[PET-OMat-S (machine-learned potential)] trigonal In2AlAsSb2 in P3m1, (0001) plane strained biaxially by +3%, remaining dimensions unchanged (remark: without LO-TO splitting): highest-frequency Γ mode without LO–TO splitting = 286 cm-1
[DFT-r2SCAN] cubic RbO in F-43m: N(E) within ~0.2 eV of E_F = 4.881 states/eV per atom, Fermi-surface average of v_F = 0.612 10⁵ m/s, total energy with respect to the P-62m structure = 849.9 meV per atom
[DFT-r2SCAN] Hf4NbN5 in I4/mmm: V/N = 11.4 Å3/atom
[DFT (LDA)] NaRb3H4 in Pmmm, +1% uniaxial strain along [010]: electron effective mass m* = 0.45 m_0
[SevenNet-l3i5 (machine-learned potential)] Ba2ZrRuO6 in P4/mmm: E_f = -2.46 eV atom⁻¹
[DFT-PBEsol] monoclinic SnSi7Ge8 in Pm, -1% equibiaxial strain in (100): distance from Si to its farthest first-shell neighbor = 2.431 angstrom, strain perpendicular to the (100) plane = 0.645 %
[DFT-HSE06] monoclinic TaNbSb2O10 in Pm: calculated E_g (direct) = 3.753 eV
[SevenNet-l3i5 (machine-learned potential)] InGaPSb in R3m, +0.75% uniaxial strain along [0001]: V/N = 28.3 Å3/atom
[DFT-PBEsol] hexagonal WMoO4 in P-6m2: electron effective mass m* = 0.64 m_0
[SevenNet-l3i5 (machine-learned potential)] tetragonal MnFePd3Ni3 in P-4m2: E_f = -0.10 eV atom⁻¹
[PET-OMAD-S (machine-learned potential)] hexagonal La2O3 in P-3m1, +1.5% equibiaxial strain in (0001) (remark: doubtful: it relaxed to a cell whose proportions differ from the given one's by over 8%): elastic strain energy = 7.173 meV per atom, mean in-plane normal stress in the tension-positive convention = 4.216 GPa
[DFT-PBE] trigonal CdHgS2 in P3m1, -1% [0001] uniaxial strain: elastic strain energy = 0.464 meV per atom, longitudinal stress in uniaxial tension (+) or compression (−) = -0.563 GPa